- gaseous RhCp(CO)(OH2), name: aqua(carbonyl)(cyclopentadienyl)rhodium: G0W0@ωB97X-D3(BJ)//ωB97X-D3(BJ) (remark: not checked against measurements) binding energy of occupied level 1 (counted from the highest, with levels of like energy grouped) 6.5 eV, binding energy of occupied level 2 (counted from the highest, with levels of like energy grouped) 7.5 eV, binding energy of occupied level 3 (counted from the highest, with levels of like energy grouped) 8.1 eV, binding energy of occupied level 4 (counted from the highest, with levels of like energy grouped) 8.8 eV, binding energy of occupied level 5 (counted from the highest, with levels of like energy grouped) 9.4 eV, binding energy of occupied level 6 (counted from the highest, with levels of like energy grouped) 9.8 eV
- gas-phase formation of TiClF3 and SnCl3F from TiF4 and SnCl4 via ligand exchange: r2SCAN-D4//ωB97X-D3(BJ) (remark: not checked against measurements) transition-state enthalpy at 298 K (relative to the separated reactants, singlet path, step 1 of 2) 19.0 kJ/mol
- acetic acid adsorbed on bare β-Si3N4(10-10), coverage 0.76 per nm², reacted: split into C2H3O2 (on Si) and H (on N), 1 O-H bond opened: rev-vdW-DF2//r2SCAN+rVV10 (remark: not checked against measurements; other products may be lower) reactive adsorption energy from the gas (negative if exothermic) -5.29 eV
- α-Al2O3, nearest-neighbor Mg_Al–N_O pair, charge -1, spin 1/2, about C1 symmetry, nucleus: Al with 5 O at 1.88 to 1.97 Å and 1 N at 1.96 Å, 1.96 Å from the atom with the most spin: DD-PBE0 on HSE06 geometries quadrupole coupling eQVzz/h of ²⁷Al -5.03 MHz, net spin on the atom (in its Voronoi cell) 0.001 electrons